First-principles data

Task: estimate the HSE06 on r²SCAN geometries result for an In atom (bonded to 5 O at 2.04 to 2.22 Å) in amorphous In-Zn-O with In:Zn = 5:1 (defect-free, quenched sample 3) (remark: such values missed their lab check, which had only other elements; a learned potential made the glass).
Answer: quadrupole coupling C_Q of ¹¹⁵In 256 MHz

Q: What does LAK on r²SCAN geometries give for an In atom (bonded to 4 O and 1 H; to 5 O without the defect; 1.90 Å from the defect) at an O vacancy holding one H (charge -1; as H on metal; the missing O was bonded to 2 In and 1 Ga; nearest metals Ga at 1.8 Å, In at 2.0 Å, In at 2.4 Å, In at 3.4 Å and In at 3.5 Å) in amorphous In-Ga-O with In:Ga = 2:1 (remark: such values missed their lab check, which had only other elements; a learned potential made the glass; it may ionize in a larger cell; metals trap two of the electrons, and in HSE06 such forms are almost never as stable as charge +1; includes a lasting rearrangement of the glass)?
A: The quadrupole coupling C_Q of ¹¹⁵In is 277 MHz.

Q: What does HSE06 on r²SCAN geometries give for an In atom (bonded to 5 O at 2.09 to 2.21 Å) in amorphous In-Ga-O with In:Ga = 1:1 (defect-free, quenched sample 5) (remark: such values missed their lab check, which had only other elements; a learned potential made the glass)?
A: The quadrupole coupling C_Q of ¹¹⁵In is 88 MHz.

Task: estimate the HSE06 on r²SCAN geometries result for an In atom (bonded to 6 O at 2.05 to 2.38 Å) in In₂O₃ in the amorphous state (defect-free, quenched sample 6) (remark: such values missed their lab check, which had only other elements; a learned potential made the glass).
Answer: quadrupole coupling C_Q of ¹¹⁵In -266 MHz

Task: estimate the HSE06 on r²SCAN geometries result for an In atom (bonded to 5 O; 3.56 Å from the defect) at an O vacancy holding one H (charge +1; as H on metal; the missing O was bonded to 3 In; nearest metals In at 1.7 Å, In at 2.0 Å, In at 3.3 Å, Zn at 3.5 Å and In at 3.6 Å) in amorphous In-Zn-O with In:Zn = 2:1 (remark: such values missed their lab check, which had only other elements; a learned potential made the glass; includes a lasting rearrangement of the glass; the sign means little, as η is near 1).
Answer: quadrupole coupling C_Q of ¹¹⁵In 167 MHz

Task: estimate the r2SCAN result for an In atom (bonded to 5 O; 2.69 Å from the defect) at interstitial H (charge +1; as a hydroxyl; nearest metals Zn at 2.4 Å, In at 2.7 Å, In at 2.7 Å, Zn at 2.9 Å and Zn at 3.0 Å) in a-InGaZnO (In:Ga:Zn = 2:1:3) (remark: such values missed their lab check, which had only other elements; a learned potential made the glass).
Answer: quadrupole coupling C_Q of ¹¹⁵In -193 MHz and field-gradient asymmetry η 0.74

Task: estimate the LAK on r²SCAN geometries result for an In atom (bonded to 6 O; 3.77 Å from the defect) at interstitial H (charge +1; as a hydroxyl; nearest metals Ga at 2.4 Å, Ga at 2.7 Å, Ga at 2.7 Å, Ga at 3.4 Å and In at 3.5 Å) in a-InGaZnO (In:Ga:Zn = 2:3:1) (remark: such values missed their lab check, which had only other elements; a learned potential made the glass).
Answer: quadrupole coupling C_Q of ¹¹⁵In -298 MHz

Task: estimate the r2SCAN result for an In atom (bonded to 6 O at 2.04 to 2.46 Å) in amorphous In-Ga oxide (In:Ga = 1:5) (defect-free, quenched sample 4) (remark: such values missed their lab check, which had only other elements; a learned potential made the glass).
Answer: quadrupole coupling C_Q of ¹¹⁵In -277 MHz and field-gradient asymmetry η 0.37

Q: What does HSE06 on r²SCAN geometries give for an In atom (bonded to 5 O at 2.08 to 2.29 Å) in a-InGaZnO (In:Ga:Zn = 1:1:2) (defect-free, quenched sample 8) (remark: such values missed their lab check, which had only other elements; a learned potential made the glass)?
A: The quadrupole coupling C_Q of ¹¹⁵In is 255 MHz.

Q: What does HSE06 on r²SCAN geometries give for an In atom (bonded to 6 O; 3.90 Å from the defect) at an O vacancy holding two H (charge 0; as two H on metals; the missing O was bonded to 2 In and 2 Zn; nearest metals In at 2.1 Å, Zn at 2.3 Å, In at 2.4 Å, Zn at 2.6 Å and Zn at 3.7 Å) in a-InGaZnO (In:Ga:Zn = 5:1:3) (remark: such values missed their lab check, which had only other elements; a learned potential made the glass)?
A: The quadrupole coupling C_Q of ¹¹⁵In is 225 MHz.

Task: estimate the HSE06 on r²SCAN geometries result for an In atom (with a share of the trapped electrons; neighbours O at 2.13, 2.19, 2.30, 2.35 and 2.58 Å; nearest metal In at 3.20 Å; 2.01 Å from the defect) at an O vacancy (charge 0; the missing O was bonded to 4 In; nearest metals In at 1.8 Å, In at 2.0 Å, In at 2.4 Å, In at 2.7 Å and In at 3.9 Å) in a-InGaZnO (In:Ga:Zn = 10:1:1) (remark: such values missed their lab check, which had only other elements; a learned potential made the glass).
Answer: quadrupole coupling C_Q of ¹¹⁵In 151 MHz and field-gradient asymmetry η 0.44

Q: What does r2SCAN give for an In atom (bonded to 5 O and 1 H; to 6 O without the defect; 2.02 Å from the defect) at an O vacancy holding one H (charge +1; as H on metal; the missing O was bonded to 1 In, 2 Ga and 1 Zn; nearest metals Ga at 1.9 Å, In at 2.4 Å, Zn at 2.5 Å, Ga at 2.6 Å and Ga at 3.5 Å) in a-InGaZnO (In:Ga:Zn = 3:2:1) (remark: such values missed their lab check, which had only other elements; a learned potential made the glass)?
A: The quadrupole coupling C_Q of ¹¹⁵In is 251 MHz and the field-gradient asymmetry η is 0.75.

Task: estimate the HSE06 on r²SCAN geometries result for an In atom (with a share of the trapped electrons; neighbours O at 2.16, 2.27, 2.27 and 2.36 Å; nearest metal In at 3.04 Å; 1.6 Å from the defect) at an O vacancy with one H 2.3 Å away (charge -1; as H on metal; the missing O was bonded to 2 In and 1 Zn; the metals nearest to the vacant site are In at 1.6 Å, In at 1.8 Å, Zn at 2.3 Å, Zn at 2.8 Å and Zn at 3.3 Å) in a-InGaZnO (In:Ga:Zn = 2:1:2) (remark: such values missed their lab check, which had only other elements; a learned potential made the glass; metals trap two of the electrons, and in HSE06 such forms are almost never as stable as charge +1).
Answer: quadrupole coupling C_Q of ¹¹⁵In -157 MHz and field-gradient asymmetry η 0.48

Q: What does r2SCAN give for an In atom (bonded to 4 O and 1 H; to 5 O without the defect; 1.87 Å from the defect) at interstitial H (charge -1; as H on metal; nearest metals Zn at 1.6 Å, In at 1.9 Å, Zn at 2.7 Å, Zn at 3.0 Å and Zn at 3.1 Å) in amorphous In-Zn-O with In:Zn = 1:3 (remark: such values missed their lab check, which had only other elements; a learned potential made the glass; usually not the lowest form at this charge)?
A: The quadrupole coupling C_Q of ¹¹⁵In is -50 MHz and the field-gradient asymmetry η is 0.85.

Task: estimate the r2SCAN result for an In atom (bonded to 4 O and 1 H; to 5 O without the defect; 1.95 Å from the defect) at an O vacancy holding one H (charge +1; as H on metal; the missing O was bonded to 1 In and 2 Ga; nearest metals Ga at 1.7 Å, In at 2.2 Å, Ga at 2.4 Å, In at 3.2 Å and Ga at 3.6 Å) in amorphous In-Ga-O with In:Ga = 1:2 (remark: such values missed their lab check, which had only other elements; a learned potential made the glass).
Answer: quadrupole coupling C_Q of ¹¹⁵In -94 MHz and field-gradient asymmetry η 0.39

Task: estimate the HSE06 on r²SCAN geometries result for an In atom (bonded to 5 O; 3.51 Å from the defect) at an O vacancy holding one H (charge +1; as H on metal; the missing O was bonded to 3 In; nearest metals In at 2.1 Å, In at 2.3 Å, In at 2.5 Å, Zn at 3.4 Å and In at 3.5 Å) in a-InGaZnO (In:Ga:Zn = 5:1:6) (remark: such values missed their lab check, which had only other elements; a learned potential made the glass).
Answer: quadrupole coupling C_Q of ¹¹⁵In -151 MHz

Q: What does LAK on r²SCAN geometries give for an In atom (bonded to 6 O; 3.46 Å from the defect) at an O vacancy with one H 4.0 Å away (charge -1; as H on metal; the missing O was bonded to 2 In and 2 Zn; the metals nearest to the vacant site are Ga at 1.6 Å, In at 1.6 Å, Zn at 2.1 Å, Ga at 3.2 Å and Zn at 3.4 Å) in a-InGaZnO (In:Ga:Zn = 3:1:1) (remark: such values missed their lab check, which had only other elements; a learned potential made the glass; it may ionize in a larger cell; metals trap two of the electrons, and in HSE06 such forms are almost never as stable as charge +1)?
A: The quadrupole coupling C_Q of ¹¹⁵In is -237 MHz.

Q: What does LAK on r²SCAN geometries give for an In atom (bonded to 5 O; 3.38 Å from the defect) at an O vacancy holding one H (charge +1; as H on metal; the missing O was bonded to 3 In and 1 Ga; nearest metals In at 2.1 Å, Ga at 2.2 Å, In at 2.2 Å, In at 2.5 Å and In at 3.4 Å) in amorphous In-Ga-O with In:Ga = 3:1 (remark: such values missed their lab check, which had only other elements; a learned potential made the glass)?
A: The quadrupole coupling C_Q of ¹¹⁵In is 286 MHz.

Task: estimate the LAK on r²SCAN geometries result for an In atom (bonded to 5 O and 1 H; to 6 O without the defect; 2.07 Å from the defect) at an O vacancy holding one H (charge -1; as H on metal; the missing O was bonded to 3 In; nearest metals In at 2.1 Å, In at 2.2 Å, In at 2.3 Å, Zn at 3.1 Å and Zn at 3.2 Å) in amorphous In-Zn-O with In:Zn = 1:1 (remark: such values missed their lab check, which had only other elements; a learned potential made the glass; it may ionize in a larger cell; metals trap two of the electrons, and in HSE06 such forms are almost never as stable as charge +1; the sign means little, as η is near 1).
Answer: quadrupole coupling C_Q of ¹¹⁵In -120 MHz

Q: What does LAK on r²SCAN geometries give for an In atom (bonded to 4 O; to 6 O without the defect; 2.56 Å from the defect) at an O vacancy (charge +2; the missing O was bonded to 3 In and 1 Ga; nearest metals Ga at 2.3 Å, In at 2.6 Å, In at 2.6 Å, In at 2.6 Å and Zn at 2.7 Å) in a-InGaZnO (In:Ga:Zn = 4:1:1) (remark: such values missed their lab check, which had only other elements; a learned potential made the glass)?
A: The quadrupole coupling C_Q of ¹¹⁵In is 209 MHz.

Q: What does r2SCAN give for an In atom (bonded to 6 O at 2.14 to 2.52 Å) in a-InGaZnO (In:Ga:Zn = 1:1:4) (defect-free, quenched sample 6) (remark: such values missed their lab check, which had only other elements; a learned potential made the glass)?
A: The quadrupole coupling C_Q of ¹¹⁵In is 192 MHz and the field-gradient asymmetry η is 0.49.

Q: What does LAK on r²SCAN geometries give for an In atom (bonded to 5 O; 3.66 Å from the defect) at an O vacancy with one H 2.9 Å away (charge -1; as H on metal; the missing O was bonded to 1 Ga and 3 Zn; the metals nearest to the vacant site are Zn at 1.7 Å, Ga at 1.7 Å, Zn at 1.7 Å, Zn at 2.6 Å and Zn at 2.9 Å) in a-InGaZnO (In:Ga:Zn = 1:3:6) (remark: such values missed their lab check, which had only other elements; a learned potential made the glass; metals trap two of the electrons, and in HSE06 such forms are almost never as stable as charge +1)?
A: The quadrupole coupling C_Q of ¹¹⁵In is 223 MHz.

Q: What does LAK on r²SCAN geometries give for an In atom (bonded to 6 O; 2.84 Å from the defect) at interstitial H (charge +1; as a hydroxyl; nearest metals In at 2.6 Å, Zn at 2.7 Å, In at 2.8 Å, Zn at 2.9 Å and In at 3.0 Å) in amorphous In-Ga-Zn oxide (In:Ga:Zn = 1:2:1) (remark: such values missed their lab check, which had only other elements; a learned potential made the glass)?
A: The quadrupole coupling C_Q of ¹¹⁵In is 93 MHz.

Task: estimate the HSE06 on r²SCAN geometries result for an In atom (bonded to 4 O; to 5 O without the defect; 3.95 Å from the defect) at an O vacancy holding two H (charge +2; as one H on metal and a hydroxyl; the missing O was bonded to 3 Ga; nearest metals Ga at 1.5 Å, Zn at 2.9 Å, Ga at 3.0 Å, Ga at 3.0 Å and Ga at 3.0 Å) in a-InGaZnO (In:Ga:Zn = 1:4:1) (remark: such values missed their lab check, which had only other elements; a learned potential made the glass; includes a lasting rearrangement of the glass).
Answer: quadrupole coupling C_Q of ¹¹⁵In 392 MHz

Q: What does r2SCAN give for an In atom (bonded to 5 O; to 6 O without the defect; 2.44 Å from the defect) at an O vacancy holding one H (charge -1; as H on metal; the missing O was bonded to 1 In, 1 Ga and 1 Zn; nearest metals Ga at 1.7 Å, Zn at 1.7 Å, In at 2.4 Å, Ga at 2.6 Å and In at 2.9 Å) in InGaZnO₄ in the amorphous state (remark: such values missed their lab check, which had only other elements; a learned potential made the glass; it may ionize in a larger cell; metals trap two of the electrons, and in HSE06 such forms are almost never as stable as charge +1)?
A: The quadrupole coupling C_Q of ¹¹⁵In is 268 MHz and the field-gradient asymmetry η is 0.27.

Task: estimate the HSE06 on r²SCAN geometries result for an In atom (bonded to 6 O; 3.43 Å from the defect) at an O vacancy holding one H (charge +1; as H on metal; the missing O was bonded to 1 In and 2 Ga; nearest metals Ga at 1.7 Å, Ga at 2.2 Å, In at 2.3 Å, In at 3.0 Å and Zn at 3.4 Å) in a-InGaZnO (In:Ga:Zn = 2:1:1) (remark: such values missed their lab check, which had only other elements; a learned potential made the glass).
Answer: quadrupole coupling C_Q of ¹¹⁵In -185 MHz

Task: estimate the LAK on r²SCAN geometries result for an In atom (bonded to 6 O; 3.91 Å from the defect) at interstitial H (charge -1; as H on metal; nearest metals Zn at 1.7 Å, Zn at 1.7 Å, Zn at 2.9 Å, Zn at 3.1 Å and Zn at 3.2 Å) in amorphous In-Zn oxide (In:Zn = 1:5) (remark: such values missed their lab check, which had only other elements; a learned potential made the glass; usually not the lowest form at this charge).
Answer: quadrupole coupling C_Q of ¹¹⁵In 141 MHz